With r2SCAN+rVV10, we obtain for a surface O atom (bonded to Ti, and to Si of the adsorbate; accepting an H bond from O; 0.1 Å above the adsorbate-free surface's top heavy atom) beside the adsorbed product of the step O-H* + SiH2(NEt2)2 → O-SiH2(NEt2)* + HNEt2 on hydroxylated anatase TiO2(001), with 4.7 terminal OH per nm² (coverage 0.78 per nm²) (remark: the real surface's full reconstruction is left out; the product may have lower forms) a bond length O-Ti of 1.83 Å, a bond length O-Si (to the adsorbate) of 1.68 Å and a hydrogen-bond length from H to its acceptor (accepted from O) of 1.64 Å.

Calculations on a Ti_Mo-O_S pair in 2H-molybdenum disulphide (2H phase, experimental lattice parameters, 0 charge state, Cs symmetry) with GGA-PBEsol yield a bond length O-Ti (at the defect) of 1.993 Å.